Calculations on the (001) surface of rock-salt AgCl (Fm-3m) (13.6 Å film) with PBEsol yield an electron affinity of 4.51 eV. In the lab, AgCl (Fm-3m) shows an electron affinity of 3 eV. Calculations on the (010) surface of FeSbSe (#14) (12.1 Å thick film) with r²SCAN yield an electron affinity of 4.59 eV. With r²SCAN, we obtain for the (11-20) surface of Ba2AuO2I (#166) (8.7 Å thick film) an electron affinity of 1.35 eV. With MGGAC, we obtain for the (101) surface of Al2TeSe4 (I4/m) (9.7 Å film) an electron affinity of 4.03 eV. Calculations on a sheet of W2S3Te (P2/m) (2 layers) with HSE06+D3 yield an electron affinity of 4.25 eV. Calculations on the (110) surface of Rb2Ni3S4 (#69) (5.0 Å thick film) with WC yield an electron affinity of 2.56 eV. Calculations on the (10-10) surface of K2AgNiBr6 (R-3) (6.3 Å film) with PBEsol yield an electron affinity of 5.87 eV. With HSE06, we obtain for the (100) surface of Mg2Cd3Se2Te3 (I-4m2) (8.9 Å film) an electron affinity of 3.72 eV. With HISS, we obtain for the (010) surface of Li2TlCl3 (Immm) (12.8 Å film) an electron affinity of 2.63 eV. With HSE06, we obtain for the (100) surface of Sr4Bi2O (I4mm) (5.0 Å film) an electron affinity of 1.74 eV. Calculations on the (11-20) surface of Pb3Sn2Se4Te (R3m) (4.3 Å film) with r²SCAN yield an electron affinity of 3.33 eV. Calculations on the (100) surface of Hg2ZnS3 (#36) (12.1 Å thick film) with HISS yield an electron affinity of 4.32 eV. With optPBE-vdW, we obtain for a nanosheet of AgGaP2Se6 (#163) (1L) an electron affinity of 4.81 eV. Calculations on the (11-20) surface of SrPtPoO6 (#149) (8.1 Å thick film) with PBEsol (remark: doubtful: the cell isn't fully relaxed) yield an electron affinity of 5.64 eV. Calculations on the (10-10) surface of MgZn2F6 (#162) (13.3 Å thick film) with r²SCAN yield an electron affinity of 2.91 eV. With LDA, we obtain for the (010) surface of In2AlAs2Sb (#8) (8.6 Å thick film) an electron affinity of 3.99 eV.